Calculated properties

* YSi2NbO8 [I-4m2, tetragonal]: DFT-PBEsol (remark: doubtful) CBM effective mass 2.12 m_0
* Mg2Cd4S3Se3 [P3m1], +1% biaxial strain in the (0001) plane: DFT-PBEsol (remark: doubtful) one-third of the trace of the high-frequency dielectric tensor 5.992, long-wavelength refractive index n∞ averaged over polarisation directions 2.448